Computed values

amorphous indium-gallium oxide (1:5 In:Ga), 12 In atoms, pristine, quenched model 1 / HSE06 on r2SCAN geometries (remark: such values missed their lab check, which had only other elements; a learned potential made the glass) / mean abs(C_Q) of In-115 over all sites: 254 MHz / mean absolute ¹¹⁵In C_Q of the 6 InO5 sites: 275 MHz / mean absolute ¹¹⁵In C_Q of the 6 InO6 sites: 233 MHz
zinc-blende BP (F-43m), interstitial Ni, neutral, 1e20 defects/cm³ / HSE06 (partly with r2SCAN force constants) + T-matrix and Boltzmann transport (remark: the same calculation in r2SCAN missed its lab check) / mode-averaged phonon-defect scattering rate at ν = 1.5 THz: 0.44 ns⁻¹ / mode-averaged phonon-defect scattering rate at ν = 2 THz: 3.2 ns⁻¹ / mode-averaged phonon-defect scattering rate at ν = 3 THz: 720 ns⁻¹ / mode-averaged phonon-defect scattering rate at ν = 4 THz: 27 ns⁻¹ / mode-averaged phonon-defect scattering rate at ν = 6 THz: 20 ns⁻¹ / mode-averaged phonon-defect scattering rate at ν = 8 THz: 33 ns⁻¹